We ran LDA on WSSe in P-3m1 and found that its ΔHf is -0.82 eV per atom.